First-principles data

ferroelectric orthorhombic HfO2, complex of a lanthanum-on-hafnium substitution and a lanthanum-on-hafnium substitution by r²SCAN (remark: the host may rearrange around La_Hf–La_Hf(+1); the host may rearrange around La_Hf(+1)) => binding energy (> 0 is attractive) for (La_{Hf}–La_{Hf})^{+} from La_{Hf}^{0} + La_{Hf}^{+} 0.07 eV